formula	space group	system	experimental value	method	remark	E_vac − E_CBM [eV]
monoclinic KO3Ru (010) surface	P21/c	slab thickness = 8.2 Å	-	N12-SX	doubtful	3.05
NiAs-type barium monoxide (11-20) surface	-	slab thickness = 3.7 Å	BaO (Fm-3m): electron affinity = 1.3 eV	HSE06	-	0.68
rhombohedral AgO2Tl (11-20) surface	R-3m	slab thickness = 8.6 Å	-	r²SCAN+D4	-	5.13
thortveitite-type manganese(II) pyroarsenate (110) surface	-	slab thickness = 15.7 Å	-	LDA	not the ground state	4.50
SrCaTe4	P4/nbm	(100) surface, 10.3 Å film	-	r2SCAN	-	3.84
rhombohedral Bi2S2Te	R-3m	2D form, 3-layer-thick film	-	HISS+SOC	-	5.83
CuC4N2H4Cl2	-	Cd substituting for Cu in a sheet, 1 in 4	-	PBEsol	doubtful: the cells may be in different spin or electronic states, so their differences needn't come from the stated change	4.99
monoclinic AgTe2Tl3 (100) surface	P21/c	slab thickness = 9.9 Å	-	r2SCAN	-	3.59
orthorhombic CdHgMgS3 (010) surface	Imm2	slab thickness = 10.3 Å	-	r2SCAN	-	4.27
HgO2Sr	-	(11-20) thin film, thickness ~12 Å, Zn replacing the outermost Hg atoms	-	PBEsol	-	2.21
SnSe	-	sheet	-	PBEsol	-	3.52
monoclinic O3SrV (010) surface	P21/m	slab thickness = 5.9 Å	-	HSE06	-	1.36
CdGeBr4	C2/m	sheet, 1 layer	-	LDA	-	4.14
tetragonal InN3ScY (100) surface	P4/nmm	slab thickness = 8.3 Å	-	r2SCAN	-	3.56
tetragonal AlFeLa2O6 (100) surface	I4/m	slab thickness = 8.1 Å	-	HISS	not the ground state	2.87
NbVO5	P21/m	(010) surface, 7.4 Å film	-	vdW-DF	-	4.86
monoclinic S4Se2Sn3	C2/m	2D form, 2-layer-thick film	-	PBEsol+D3(BJ)	-	5.28
monoclinic AcCFN2 (010) surface	P21/m	slab thickness = 10.3 Å	-	r2SCAN	-	0.79
MgLa2PtO6	P21/c	(010) surface, 5.6 Å film	-	r²SCAN+D3(BJ)-ATM	-	4.70
monoclinic Ga4SSe3	Cm	2D form, number of layers: 1	-	r2SCAN	doubtful	3.65
Al2CS	I-42d	(110) surface, 5.3 Å film	-	WC	-	4.18
HfZrS2Se2	Cm	sheet, 3 layers	-	rev-vdW-DF2	doubtful	5.43
trigonal potassium hexahydridosilicate (11-20) surface	-	slab thickness = 5.3 Å	-	LDA	-	2.04
GaIn3SSe3	-	Zn_Ga in a sheet, 1-in-4 replacement	-	r2SCAN	doubtful	5.55